Formula; Space group; Method; Result
Ag₅Zn₄In; P4/mmm, No. 123; DFT (r2SCAN); "mean Bader basin volume (Ag) 18.2 Å³; mean Bader basin volume (Zn) 13.2 Å³; mean Bader basin volume (In) 20.1 Å³"
Ag2GeP2; I-42d; DFT (r2SCAN); "mean Bader basin volume (Ag) 20.1 Å³; mean Bader basin volume (Ge) 15.2 Å³; mean Bader basin volume (P) 20.4 Å³"
C12H14N2O8S2; P21/c; r2SCAN+rVV10; "mean Bader basin volume (C) 10.2 Å³; mean Bader basin volume (H) 5.4 Å³; mean Bader basin volume (O) 16.4 Å³; mean Bader basin volume (N) 11.2 Å³; mean Bader basin volume (S) 3.9 Å³"
Rh₂Sb; Pnma, No. 62; DFT (r2SCAN); "mean Bader basin volume (Rh) 16.2 Å³; mean Bader basin volume (Sb) 15.9 Å³"
Sc₂Pd₃Ga₂; C2/m, No. 12; DFT (r2SCAN); "mean Bader basin volume (Sc) 11.2 Å³; mean Bader basin volume (Pd) 21.4 Å³; mean Bader basin volume (Ga) 16.6 Å³"
Cu4CoS4; I-42m; DFT (r2SCAN); "mean Bader basin volume (Cu) 12.7 Å³; mean Bader basin volume (Co) 10.6 Å³; mean Bader basin volume (S) 21.5 Å³"
Ca₃Ag₂Al₉; Immm, No. 71; DFT (r2SCAN); "mean Bader basin volume (Ca) 14.0 Å³; mean Bader basin volume (Ag) 25.4 Å³; mean Bader basin volume (Al) 20.8 Å³"
Pd₅ZnAl₄; P4/mmm, No. 123; DFT (r2SCAN); "mean Bader basin volume (Pd) 20.8 Å³; mean Bader basin volume (Zn) 11.6 Å³; mean Bader basin volume (Al) 6.5 Å³"
CuGa₂AsSe₂; I4̄m2, No. 119; DFT (r2SCAN); "mean Bader basin volume (Cu) 15.2 Å³; mean Bader basin volume (Ga) 15.8 Å³; mean Bader basin volume (As) 28.5 Å³; mean Bader basin volume (Se) 28.8 Å³"
Y₃NiIn₃Si₂; P6̄2m, No. 189; DFT (r2SCAN); "mean Bader basin volume (Y) 16.3 Å³; mean Bader basin volume (Ni) 17.9 Å³; mean Bader basin volume (In) 23.0 Å³; mean Bader basin volume (Si) 26.8 Å³"
Cs₂TaBr₅Cl; I4mm, No. 107; r2SCAN+rVV10; "mean Bader basin volume (Cs) 36.6 Å³; mean Bader basin volume (Ta) 13.3 Å³; mean Bader basin volume (Br) 36.4 Å³; mean Bader basin volume (Cl) 31.9 Å³"
SrRuF₅; C2/c, No. 15; DFT (r2SCAN); "mean Bader basin volume (Sr) 16.9 Å³; mean Bader basin volume (Ru) 12.8 Å³; mean Bader basin volume (F) 16.4 Å³"
Pb₂MgReO₆; Fm3̄m, No. 225; DFT (r2SCAN); "mean Bader basin volume (Pb) 19.2 Å³; mean Bader basin volume (Mg) 4.5 Å³; mean Bader basin volume (Re) 8.9 Å³; mean Bader basin volume (O) 12.3 Å³"
Na₅AgF₆; C2/m, No. 12; DFT (r2SCAN); "mean Bader basin volume (Na) 7.8 Å³; mean Bader basin volume (Ag) 19.0 Å³; mean Bader basin volume (F) 15.7 Å³"
SrUZrS6; P-31c; r2SCAN+rVV10; "mean Bader basin volume (Sr) 19.7 Å³; mean Bader basin volume (U) 17.3 Å³; mean Bader basin volume (Zr) 12.5 Å³; mean Bader basin volume (S) 31.3 Å³"
Ta₂CuAu; P4mm, No. 99; DFT (r2SCAN); "mean Bader basin volume (Ta) 16.5 Å³; mean Bader basin volume (Cu) 13.0 Å³; mean Bader basin volume (Au) 18.9 Å³"
Na₂NpO₃; C2/m, No. 12; r2SCAN+U; "mean Bader basin volume (Na) 8.6 Å³; mean Bader basin volume (Np) 16.7 Å³; mean Bader basin volume (O) 17.1 Å³"
Na5YbNbP4; Cc; DFT (r2SCAN); "mean Bader basin volume (Na) 10.5 Å³; mean Bader basin volume (Yb) 18.0 Å³; mean Bader basin volume (Nb) 15.8 Å³; mean Bader basin volume (P) 43.2 Å³"
Sr2RhHfO6; C2/m; DFT (r2SCAN); "mean Bader basin volume (Sr) 16.0 Å³; mean Bader basin volume (Rh) 10.5 Å³; mean Bader basin volume (Hf) 9.6 Å³; mean Bader basin volume (O) 12.7 Å³"
CaCuGa2; Cmcm; DFT (r2SCAN); "mean Bader basin volume (Ca) 13.9 Å³; mean Bader basin volume (Cu) 17.1 Å³; mean Bader basin volume (Ga) 21.4 Å³"
TlVSbI6; P312; r2SCAN+U+rVV10; "mean Bader basin volume (Tl) 33.0 Å³; mean Bader basin volume (V) 13.6 Å³; mean Bader basin volume (Sb) 23.2 Å³; mean Bader basin volume (I) 48.4 Å³"
Zr4ZnGa3; Pmm2; DFT (r2SCAN); "mean Bader basin volume (Zr) 16.6 Å³; mean Bader basin volume (Zn) 20.8 Å³; mean Bader basin volume (Ga) 22.2 Å³"
Sc3Zn5; I4/mmm; DFT (r2SCAN); "mean Bader basin volume (Sc) 11.9 Å³; mean Bader basin volume (Zn) 20.1 Å³"
ScTiP; P4/nmm, No. 129; DFT (r2SCAN); "mean Bader basin volume (Sc) 11.8 Å³; mean Bader basin volume (Ti) 12.6 Å³; mean Bader basin volume (P) 25.5 Å³"
Y₅Bi; Cmmm, No. 65; DFT (r2SCAN); "mean Bader basin volume (Y) 26.7 Å³; mean Bader basin volume (Bi) 47.0 Å³"
Ti₃Fe₄Al; P4/mmm, No. 123; DFT (r2SCAN); "mean Bader basin volume (Ti) 9.2 Å³; mean Bader basin volume (Fe) 16.2 Å³; mean Bader basin volume (Al) 6.3 Å³"
(2,2'-bipyridine)tetrachloroplatinum(IV); P1̄, No. 2; r2SCAN+rVV10; "mean Bader basin volume (N) 11.6 Å³; mean Bader basin volume (H) 6.1 Å³; mean Bader basin volume (Pt) 21.3 Å³; mean Bader basin volume (C) 10.2 Å³; mean Bader basin volume (Cl) 29.9 Å³"
LaRhZn4; F-43m; DFT (r2SCAN); "mean Bader basin volume (La) 19.7 Å³; mean Bader basin volume (Rh) 21.8 Å³; mean Bader basin volume (Zn) 14.8 Å³"
Rb₂SeO₃; P321, No. 150; DFT (r2SCAN); "mean Bader basin volume (Rb) 26.7 Å³; mean Bader basin volume (Se) 20.8 Å³; mean Bader basin volume (O) 18.5 Å³"
Pu₂RuAg; P4/mmm, No. 123; DFT (r2SCAN); "mean Bader basin volume (Pu) 21.5 Å³; mean Bader basin volume (Ru) 21.6 Å³; mean Bader basin volume (Ag) 24.4 Å³"
Y₁₁Cu₄Zn₉; Cmmm, No. 65; DFT (r2SCAN); "mean Bader basin volume (Y) 17.3 Å³; mean Bader basin volume (Cu) 22.0 Å³; mean Bader basin volume (Zn) 26.4 Å³"
Sr2AlRuO6; R-3m; DFT (r2SCAN); "mean Bader basin volume (Sr) 16.0 Å³; mean Bader basin volume (Al) 3.1 Å³; mean Bader basin volume (Ru) 9.5 Å³; mean Bader basin volume (O) 12.6 Å³"